Computed values

DFT (LDA) gives CsCdI2Br in C2 a volume of 35.7 Å³/atom.
DFT-PBE predicts that trigonal CaHf<sub>3</sub>LaLiO<sub>9</sub> in P3m1 has a volume of 14.0 Å³/atom.
DFT-PBE gives orthorhombic Ga<sub>9</sub>Pt<sub>2</sub>Y<sub>3</sub> in Immm (-0.5% biaxial strain parallel to (100)) a volume of 18.6 Å³/atom.
DFT-PBE gives hexagonal Ag<sub>3</sub>Au<sub>3</sub>Sn<sub>2</sub> in P-6m2 a volume of 19.9 Å³/atom.